First-principles data

Formula, System, Functional, Remark, Result
gaseous SF3Cl, name: chlorotrifluorosulfur, binary-encounter-Bethe (BEB) theory on Hartree-Fock orbitals with an ωB97M-V threshold, -, peak value of the total electron ionisation cross-section Q_ion 8.00 Å²
gaseous PtF3, name: platinum trifluoride, binary-encounter-Bethe (BEB) theory on Hartree-Fock orbitals with an ωB97M-V threshold, not checked against measurements; Hartree-Fock's electronic state may differ from DFT's, peak value of the total electron ionisation cross-section Q_ion 7.26 Å²; peak position of the electron-impact ionization cross section 114 eV
gaseous Si(CF3)3, name: tris(trifluoromethyl)silicon, binary-encounter-Bethe (BEB) theory on Hartree-Fock orbitals with an ωB97M-V threshold, not checked against measurements, peak value of the total electron ionisation cross-section Q_ion 14.2 Å²; peak position of the electron-impact ionization cross section 120 eV
gaseous TiCl2(OH)2, name: dichlorodihydroxotitanium, binary-encounter-Bethe (BEB) theory on Hartree-Fock orbitals with an ωB97M-V threshold, not checked against measurements; Hartree-Fock's electronic state may differ from DFT's, peak value of the total electron ionisation cross-section Q_ion 12.3 Å²; peak position of the electron-impact ionization cross section 81 eV
gaseous InHBr, name: bromohydridoindium, binary-encounter-Bethe (BEB) theory on Hartree-Fock orbitals with an ωB97M-V threshold, not checked against measurements, peak value of the total electron ionisation cross-section Q_ion 8.79 Å²; peak position of the electron-impact ionization cross section 62 eV
gaseous MoF5(OH), name: pentafluoro(hydroxo)molybdenum, binary-encounter-Bethe (BEB) theory on Hartree-Fock orbitals with an ωB97M-V threshold, not checked against measurements; Hartree-Fock's electronic state may differ from DFT's, peak value of the total electron ionisation cross-section Q_ion 9.31 Å²; peak position of the electron-impact ionization cross section 124 eV
gaseous ZnCl(NEtMe), name: chloro(ethylmethylamido)zinc, binary-encounter-Bethe (BEB) theory on Hartree-Fock orbitals with an ωB97M-V threshold, not checked against measurements, peak value of the total electron ionisation cross-section Q_ion 15.9 Å²; peak position of the electron-impact ionization cross section 78 eV
gaseous PN, name: phosphorus mononitride, binary-encounter-Bethe (BEB) theory on Hartree-Fock orbitals with an ωB97M-V threshold, not checked against measurements, peak value of the total electron ionisation cross-section Q_ion 4.84 Å²; peak position of the electron-impact ionization cross section 70 eV
gaseous Y(tBu)Cl2, name: (tert-butyl)dichloroyttrium, binary-encounter-Bethe (BEB) theory on Hartree-Fock orbitals with an ωB97M-V threshold, not checked against measurements; Hartree-Fock's electronic state may differ from DFT's, peak value of the total electron ionisation cross-section Q_ion 21.0 Å²; peak position of the electron-impact ionization cross section 72 eV
gaseous GeH2(NH2)2, name: diaminogermane, binary-encounter-Bethe (BEB) theory on Hartree-Fock orbitals with an ωB97M-V threshold, not checked against measurements, peak value of the total electron ionisation cross-section Q_ion 9.40 Å²; peak position of the electron-impact ionization cross section 72 eV
gaseous In(iPr)2, name: diisopropylindium, binary-encounter-Bethe (BEB) theory on Hartree-Fock orbitals with an ωB97M-V threshold, not checked against measurements, peak value of the total electron ionisation cross-section Q_ion 21.1 Å²; peak position of the electron-impact ionization cross section 72 eV
gaseous InOI, name: iodooxoindium, binary-encounter-Bethe (BEB) theory on Hartree-Fock orbitals with an ωB97M-V threshold, not checked against measurements, peak value of the total electron ionisation cross-section Q_ion 10.6 Å²; peak position of the electron-impact ionization cross section 71 eV
gaseous TeI, name: tellurium monoiodide, binary-encounter-Bethe (BEB) theory on Hartree-Fock orbitals with an ωB97M-V threshold, not checked against measurements, peak value of the total electron ionisation cross-section Q_ion 10.7 Å²; peak position of the electron-impact ionization cross section 51 eV
gaseous SnMe(NMe2)2, name: bis(dimethylamido)(methyl)tin, binary-encounter-Bethe (BEB) theory on Hartree-Fock orbitals with an ωB97M-V threshold, not checked against measurements; its ionization threshold is unsure, peak value of the total electron ionisation cross-section Q_ion 22.6 Å²; peak position of the electron-impact ionization cross section 72 eV
gaseous Mo(NtBu)2Cl, name: bis(tert-butylimido)chloromolybdenum, binary-encounter-Bethe (BEB) theory on Hartree-Fock orbitals with an ωB97M-V threshold, not checked against measurements; Hartree-Fock's electronic state may differ from DFT's, peak value of the total electron ionisation cross-section Q_ion 31.5 Å²; peak position of the electron-impact ionization cross section 76 eV
gaseous SnH2Cl, name: chlorodihydridotin, binary-encounter-Bethe (BEB) theory on Hartree-Fock orbitals with an ωB97M-V threshold, -, peak value of the total electron ionisation cross-section Q_ion 8.15 Å²